Q: What does a mean-field microkinetic model on r2SCAN+rVV10//rev-vdW-DF2 (worse than guessing on published processes) give for thermal ALD of W on W(110) using W(CH3)6 and H2O (doses: 10 Pa for 2 s then 100 Pa for 10 s, with 5 s purges) (remark: this model missed its lab check; the model has no sink for the precursor's carbon, so any that stays limits growth; saturation is unsure, as dense layers rebuild the surface; self-limited growth, with solid WC favoured)?
A: The net W growth per cycle (400 °C) is 0.77 atoms/nm².